First-principles data

- CS2 (space group P42/mnm, #136), at 2 GPa: LDA average volume per atom 19.8 Å³ per atom